Simulation summary

HSE06 + SOC predicts that In0.25Al0.75As/AlP on GaAs(001) has a barrier height for electrons going from In0.25Al0.75As to AlP of -0.498 eV, a barrier height for holes going from In0.25Al0.75As to AlP of 0.593 eV, a theoretical band gap of In0.25Al0.75As of 1.791 eV and a theoretical band gap of AlP of 1.886 eV.